Computed values

Compound, Space group, System, Method, Remark, Result
indium(II) sulfide, -, two-dimensional crystal, LDA, -, calculated band gap 1.62 eV
marcasite-type ruthenium diphosphide, Pnnm, "(110) surface, film 7.7 angstroms in thickness", HSEsol, -, work function 4.78 eV
trigonal Te, P3121, "neutral O interstitial, 27-atom cell", PBE+D3(BJ), -, largest shift of a host atom 0.418 Å
Sn4NbZrS6Se6, P3m1, -, optB88-vdW, -, density of states within about 0.4 eV of the Fermi level 0.166 states/eV per atom
GeCN2O, Cc, -, SevenNet-l3i5 (machine-learned potential), -, bulk modulus 107 GPa
ZnMgSr4N4, Cmmm, -, r2SCAN, -, mean electron mass 0.27 electron masses
Ga2AlInO6, R3, -, RPBE+D3, doubtful: it includes the strain energy of another functional's geometry, energy of formation -1.94 eV per atom
Mo3Ti3C4Si2, P3m1, -, PBEsol, -, lattice constant a 3.040 Å; lattice constant c 17.50 Å
Zn2MgO3, P1, "neutral missing Zn atom (site 1 of 4), 24-atom host supercell, chemical potentials taken from the elemental phases", PBE+D3(BJ), doubtful: it includes the strain energy of another functional's geometry, defect formation energy 6.07 eV
HfZr2TiN4, P4/mmm, "W substituting for Zr, 12.5% W", r2SCAN, -, density of states within about 0.4 eV of the Fermi level 0.366 states/eV per atom
WTaO4, P-421m, "neutral Ta vacancy, 24-atom cell", optB88-vdW, -, density of states within about 0.4 eV of the Fermi level 0.382 states/eV per atom
PdRuLa7Te2, Cm, "Cl on the Te site (7-fold site), x_Cl = 16.7%", LDA, -, density of states within about 0.4 eV of the Fermi level 1.047 states/eV per atom